[PET-OMat-S+D3(BJ) (machine-learned potential)] ordered ZnGeP1.5Sb0.5 [C2]: Voigt–Reuss–Hill shear modulus = 41.18 GPa, Young's modulus (Voigt–Reuss–Hill average) = 103.6 GPa, isotropic Poisson ratio (VRH) = 0.258, longitudinal sound velocity v_l (polycrystalline) = 5.174 km/s, S-wave velocity of the polycrystalline material = 2.957 km/s, Debye temperature (elastic) = 351.1 K
[PET-OMAD-S+D3(BJ) (machine-learned potential)] HBr phase III [Cmc21], at 1 GPa (remark: without LO-TO splitting): highest Γ-point phonon frequency = 1818 cm-1